Computed values

## lacunar spinel GaNb4Se8, neutral interstitial Ga, 26-atom cell, chemical potentials of the pure elements
MACE-MPA-0 (machine-learned potential) results
E_form: 1.44 eV

## TiHfCN [P4/mmm, no. 123], neutral Ti vacancy defect, 32-atom cell, chemical potentials of the pure elements
SCAN results
remark: doubtful: it includes the strain energy of another functional's geometry
E_form: 4.31 eV

## InGa4AlSb6 [P3m1], neutral Sb vacancy (site 1 of 6), 36-atom cell, from the pure elements
r²SCAN results
remark: doubtful
E_form: 3.22 eV

## AlGaMgO4 [R3m], neutral Li interstitial, 28-atom cell, from the pure elements
PBEsol results
E_form: 1.29 eV

## Au2Pb [I4_1/amd, no. 141], neutral Pb vacancy defect, biaxially strained by -0.8% in the (001) plane, supercell of 24 atoms, lead-rich
MACE-MPA-0 (machine-learned potential) results
E_form: 0.40 eV

## SnGe3Si2N8 [Imm2, no. 44], neutral Sn-on-Si antisite, 28-atom cell, chemical potentials of the pure elements
PBE results
E_form: 4.10 eV

## Sn3SiS8, neutral S vacancy defect (site 3 of 3) in a sheet, 24-atom cell, chemical potentials of the pure elements
LDA results
remark: doubtful: it includes the strain energy of another functional's geometry
E_form: 1.81 eV

## Heusler VFe2Al, neutral Fe-on-Al antisite, 32-atom cell, chemical potentials of the pure elements
SevenNet-l3i5 (machine-learned potential) results
E_form: 1.10 eV

## B2NP [P3m1, no. 156], neutral P-on-N antisite, 36-atom cell, chemical potentials of the pure elements
PBE results
E_form: 0.06 eV

## Ta2W2CN3 [Cmm2, no. 35], neutral C vacancy defect, 32-atom cell, chemical potentials of the pure elements
LDA results
E_form: 2.95 eV

## Ag3Al5 [Amm2, no. 38], neutral Al vacancy defect (site 1 of 4), 32-atom host supercell, Al-rich regime
PBEsol results
E_form: 0.60 eV

## InGa2N3 [P3m1], neutral In-on-Ga antisite (site 4 of 4), 36-atom cell, from the pure elements
LDA results
remark: doubtful: it includes the strain energy of another functional's geometry
E_form: 0.98 eV